First-principles data

With HSE, we obtain for CdPd2Zr (space group Fm-3m) (in the ZrPd2In lattice) a density of states within about 0.2 eV of the Fermi energy of 0.501 states/eV per atom and an average Fermi velocity of 6.293 10⁵ m/s.
Calculations on K2CsOBr (space group P4/mmm) with GGA-PBEsol yield a heat of formation of -1.37 eV atom⁻¹.
With r²SCAN, we obtain for Cd6MgO7 (space group Imm2) an average volume per atom of 15.6 A^3/atom.
Calculations on LaNaTe2 (space group R-3m) with SCAN+rVV10 yield a hole effective mass (harmonic mean over directions) of 0.868 m0.
With vdW-DF3-opt1, we obtain for CuBaAs (space group P6_3/mmc) a density of states within about 0.2 eV of the Fermi energy of 0.117 states/eV per atom.
With PET-OMat-S (machine-learned potential), we obtain for Mo3V2 (space group R-3m) an average volume per atom of 14.8 A^3/atom.
With r²SCAN+rVV10, we obtain for Sr5Se4Te (space group I4/m) (remark: doubtful) an electron effective mass m* of 0.38 m0.
With r²SCAN, we obtain for Pd7In (space group Fm-3m) an average volume per atom of 15.4 A^3/atom.